r2SCAN meta-GGA predicts that interstitial W in monoclinic HfO2 (P21/c) (net spin 1 μB at charge -1 and 0 μB at charge -2) (remark: this method missed its lab check) has a transition level above valence band (-1/-2) of 4.33 eV and a transition level below conduction band (-1/-2) of 0.26 eV.

ωB97X-D3(BJ) gives gaseous TeMe(NHtBu)⁻ (doublet, anion of: (tert-butylamido)(methyl)tellurium) a Hirshfeld charge on the Te atom of -0.35 e, a Hirshfeld charge on the methyl ligand of -0.17 e, a Hirshfeld charge on the tert-butylamido ligand of -0.48 e, a Hirshfeld spin population on the Te atom of 0.48, a Hirshfeld spin population on the methyl ligand of 0.03 and a Hirshfeld spin population on the tert-butylamido ligand of 0.49.

HSE06-D3(BJ)//r²SCAN+rVV10 predicts that the etch step *In + *PH2 + HF(g) → *In-F + PH3(g) (HF turning PH2 into PH3; once the site has reacted with 2 HF) on bare (110)-oriented InP substrate (computational cell spanning 1.47 nm² in the surface plane) (remark: not checked against measurements; a better way to the gas may need less) has a desorption energy of the gaseous product of 1.34 eV.

RPBE ΔSCF on r²SCAN+rVV10 geometries predicts that a C atom (in C4H12NSi; bonded to 3 H and Si, and to Ta of the surface) of reacted SiMe3(NMe2) (split into C4H12NSi (on Ta), CH2 (on Ta) and H (on Ta)) on bare θ-TaN(0001), ending in Ta (coverage 1.12 × 10¹⁴ cm⁻²) (remark: its lab check passed, but had no case like this; the surface is metastable, as it has a lower form; other products may be lower) has a core-level C 1s binding energy (from the Fermi level, calibrated to one measured line) of 283.91 eV.

rev-vdW-DF2 predicts that the band of the bend of OH bonded to Ga (one mode per cell) at the reacting site after the step O-SiH2(NHtBu)* + H2O → O-SiH2(OH)* + tBuNH2 (earlier: SiH2(NHtBu)2 binds at O-H and loses NHtBu as tBuNH2) on a-InGaZnO4 with 6.9 surface OH sites per nm² (cell covering 1.2 square nanometres) (remark: such values missed their lab check in r2SCAN+rVV10; one small patch, and a learned potential made the glass; the product may have lower forms) has a harmonic wavenumber of 846 cm-1.

LAK with a full core hole on r²SCAN geometries gives an O atom (neighbours Ga at 1.93 Å (which has 3 O), Ga at 1.97 Å (4 O), Zn at 2.10 Å (5 O), In at 2.27 Å (5 O); 2.87 Å from the defect) at an O vacancy (charge 0; the missing O was bonded to 2 Ga and 1 Zn; nearest metals Ga at 1.5 Å, Ga at 1.5 Å, Zn at 2.0 Å, Ga at 2.9 Å and Zn at 3.5 Å) in amorphous In-Ga-Zn oxide (In:Ga:Zn = 1:3:2) (1 eV broadening, energy scale calibrated to ZnO's measured peak) (remark: such values missed their lab check; a learned potential made the glass) an onset of the O K-edge absorption (where the cross-section reaches 0.25 Mb) of 532.04 eV, a centroid of the O K-edge absorption (over 528 to 548 eV) of 538.29 eV, a peak energy of the O K-edge absorption (1st of 3 peaks) of 534.9 eV, a peak energy of the O K-edge absorption (2nd of 3 peaks) of 536.5 eV and a peak energy of the O K-edge absorption (3rd of 3 peaks) of 538.7 eV.

r²SCAN + harmonic transition-state theory gives B_i migration in TiAlN2 (I41/amd) (kick-out of N by B, fastest direction, within the (001) plane) (remark: not checked against measurements; most of the impurity would be trapped at vacancies, so a measured diffusivity would be lower) a log10 of the diffusivity in m²/s (100 °C) of -16.0, a log10 of the diffusivity in m²/s (400 °C) of -12.1, a log10 of the diffusivity in m²/s (800 °C) of -10.1, an activation energy of diffusion (Arrhenius slope at 400 °C) of 0.67 eV and a log10 of the diffusion prefactor D0 in m²/s (400 °C) of -7.1.

r²SCAN molecular dynamics gives one impact of a neutral 15 eV Ar atom on initially clean W(110) carrying 14.2 F per square nanometre (normal incidence (polar angle 0°), impact parameter 0.1 Å to the highest atom (F), 0.08 Å to F 1.6 Å above the top and 1.37 Å to W at the top, slab temperature 0 K, depths below the host's topmost atom, negative above) (remark: one trajectory, not a mean) a kinetic energy of the projectile (at 75.9 fs) of 3.23 eV and a kinetic energy of the projectile (at 92.2 fs) of 3.22 eV.

r²SCAN ΔSCF on r²SCAN+rVV10 geometries predicts that a C atom (in C9H15Pt; bonded to H, 2 C and Pt, and to Pt of the surface) of the adsorbed product of the step Pt(MeCp)Me3 → C9H15Pt* + H* (Pt(MeCp)Me3 dissociates at a C-H bond of the ring's methyl) on Pt(111)-(2×2)-O (θ = 1/4, fcc sites) (coverage 0.94 × 10¹⁴ cm⁻²) (remark: its lab check passed, but had no case like this; the program warned about the relaxation's electronic state; the product may have lower forms) has a core-level C 1s binding energy (from the Fermi level, calibrated to one measured line) of 284.12 eV.

r2SCAN meta-GGA gives Sc on Si's site in Ni2Si (Pnma) a Bader charge of Sc of 1.47 e, a magnetic moment of Sc of 0 μB, a relaxation volume of 7.8 Å³, a shortest Sc-Ni distance of 2.43 Å and a shortest Sc-Si distance of 3.01 Å.

DD-RSH-CAM predicts that tin replacing selenium in ordered GeSe0.75S0.25 (P-1) (ordered alloy, Wyckoff position 2i, coordinated by 3 Ge at an average distance of 2.57 Å) (remark: a charge may not be stable) has a transition level above valence band (+4/+2) of 0.30 eV and a transition level below conduction band (+4/+2) of 1.12 eV.

r²SCAN+rVV10 gives the reaction Mg(SCH3)* + F* + CH3SH(g) → Mg(SCH3)2* + HF(g) at a top Mg atom (originally bonded to 5 F) on MgF2 (110) (simulation cell with a 1.58 nm² cross-section parallel to the surface) (remark: not checked against measurements; a state may be metastable) a reaction energy of the ligand's uptake of 1.47 eV.

transition-state theory on HSE06-D3(BJ)//r²SCAN+rVV10 with a ωB97M-V cluster correction predicts that the reaction F* + H* → HF(g) (recombinative desorption) at two bonded surface atoms (Si-F and C-H) on 4H-SiC(11-20) (rest of the surface covered with H) (calculated in a cell of 1.07 square nanometers) (remark: r2SCAN+rVV10 missed its lab check on barriers; the products lie above the transition state) has a log10 of the rate constant of crossing the barrier in s⁻¹ (1100 °C) of -0.5, a log10 of the rate constant of crossing the barrier in s⁻¹ (1350 °C) of 1.7 and a log10 of the rate constant of crossing the barrier in s⁻¹ (1600 °C) of 3.4.

r2SCAN meta-GGA predicts that a Zn atom (bonded to 4 O; 3.73 Å from the defect) at an O vacancy (charge +2; the missing O was bonded to 4 Zn; nearest metals Zn at 1.9 Å, Zn at 2.2 Å, Zn at 2.5 Å, Zn at 2.5 Å and Zn at 3.3 Å) in amorphous InZnO_x (In/Zn = 1/5) (remark: such values missed their lab check; a learned potential made the glass) has a quadrupole coupling C_Q of ⁶⁷Zn of 22.3 MHz and a field-gradient asymmetry η of 0.21.

LAK on r²SCAN geometries gives ZnTe (F-43m) with Cl replacing 1.56% of the Te atoms (2.8×10²⁰ cm⁻³) (ordered doping with neutral centers, lattice parameters constrained to undoped r2SCAN+rVV10 values, excluding spin-orbit coupling) (remark: the same calculation in HSE06 missed its lab check; the band is ill-defined at some k-points; the Fermi level is uncertain; the sampled k-points may miss some valleys) a Fermi level above the valence band edge of 2.516 eV and a rise of the absorption edge of 0.421 eV.

HSE06 hybrid DFT gives strontium replacing gallium in monoclinic Ga2O3 (charge +1, spin 1, on the Ga site with 6 O at a mean 2.00 Å, about Cs symmetry, nucleus: Ga with 6 O at 1.92 to 2.07 Å, 3.24 Å from the atom with the most spin, mean of 2 alike) (remark: a lower, rearranged state exists; the isotropic part lacks core polarization) an isotropic ⁶⁹Ga hyperfine coupling a of -15.6 MHz and an axial ⁶⁹Ga hyperfine coupling b (A∥ = a + 2b) of 0.21 MHz.